Computed values

the reaction N2H4* → 2 NH2* on Mo(110) precovered with 1.1 C6H6 per nm², 1.75 nm² cell / harmonic transition-state theory on RPBE//rev-vdW-DF2 (remark: any barrier to entering the layer is left out) / log10 of the reaction probability per collision from the gas (300 °C, if the layer doesn't block it): -1.2
reaction Ru(cymene)(tmm)* → Ru(tmm)* + cymene* on Ru(0001) precovered with 5.0 H per nm², 1.59 nm² cell, cymene: p-cymene, tmm: trimethylenemethane / harmonic transition-state theory on r²SCAN+rVV10//rev-vdW-DF2 (remark: the same calculation in rev-vdW-DF2 missed its lab check on clean surfaces' barriers; the search may have missed a lower arrangement of the layer; any barrier to entering the layer is left out; the saddle is mainly another motion than the bond's breaking; may be too fast, as any rise to the separated fragments isn't counted) / log10 of the reaction probability per collision from the gas (300 °C, if the layer doesn't block it): 0.0
elementary step CH3CH(CH3)OH* → CH3CH(CH2)OH* + H* on the Rh(111) surface precovered by 2.5 Me-amd nm⁻², 1.57 nm² cell, Me-amd: N,N'-dimethylacetamidinate / harmonic transition-state theory on r²SCAN+rVV10//rev-vdW-DF2 (remark: the same calculation in rev-vdW-DF2 missed its lab check on clean surfaces' barriers; any barrier to entering the layer is left out; the slab's lower magnetic state isn't used; may be too fast, as any rise to the separated fragments isn't counted) / log10 of the reaction probability per collision from the gas (300 °C, if the layer doesn't block it): -1.5